Calculated properties

formula; space group; functional; incompressibility [GPa]
CeZr₃O₈; I4̄2m; DFT-r2SCAN; 166
Ca2Ni3Si2; Pmma; DFT-r2SCAN; 89
La2Ni4CuGe3; P-4m2; DFT-r2SCAN; 121
CeZr₆O₁₄; Pmm2; r2SCAN+rVV10; 189
NaSnSbTe₃; C2/m; r2SCAN+rVV10; 38
Sm₂Se₂S; Pnma; r2SCAN+rVV10; 79
Ni7MoO16; P-1; r2SCAN+U+rVV10; 77
A15 Ta₃Au; -; DFT-r2SCAN; 214